First-principles data

- SrLaNaSSe2 [Cmcm], on the lattice of SrLaAgSSe2: HSE calculated smallest direct gap 2.836 eV
- LaVO4 [Pban]: DD-r2SCANH calculated smallest direct gap 4.625 eV